First-principles data

| crystal | system | theory | largest Cl-W-O angle [degrees] | O-W-O angle [degrees] |
|---|---|---|---|---|
| gaseous WCl4(OiPr)2 | name: tetrachlorodiisopropoxotungsten | ωB97X-D3(BJ) | 95 | 166 |